Simulation summary

When tetragonal HfNiRhZn (I-4m2, No. 119) is calculated with r²SCAN, the formation energy is -0.62 eV per atom.

When orthorhombic ordered HgSe₀.₂₅S₀.₇₅ (Amm2, No. 38) is calculated with PET-OMat-S (machine-learned potential), the formation energy is -0.12 eV per atom.